{"formula": "CdHgSe2", "sg": "Cm", "xc": "HSE06 with spin–orbit coupling", "undoped carriers of each sign (300 K) [per cm³]": 7.2e+13, "undoped carriers of each sign (600 K) [per cm³]": 4.5e+16, "undoped carriers of each sign (900 K) [per cm³]": 5.3e+17}
{"formula": "PtK2Br4", "sg": "P4/mmm", "xc": "r2SCAN with spin–orbit coupling", "remark": "The undoped crystal's own electrons and holes change the coefficient by 10 μV/K or more up to 10¹⁸ per cm³ at 900 K, and the second set's often at heavier doping and lower temperature too. Those values hang on the gap, and on giving electrons and holes the same relaxation time. r2SCAN usually makes a gap too narrow. HSE06 gives these bands a gap of 2.53 eV", "undoped carriers of each sign (900 K) [per cm³]": 4.6e+16}
{"formula": "Ga3Ir", "sg": "P42/mnm", "xc": "HSE06 with spin–orbit coupling", "undoped carriers of each sign (300 K) [per cm³]": 1.7e+19, "undoped carriers of each sign (600 K) [per cm³]": 4.6e+19, "undoped carriers of each sign (900 K) [per cm³]": 9.7e+19}
{"formula": "SnMgAg2Te4", "sg": "I-4", "xc": "HSE06 with spin–orbit coupling", "undoped carriers of each sign (600 K) [per cm³]": 3.2e+15, "undoped carriers of each sign (900 K) [per cm³]": 1.6e+17}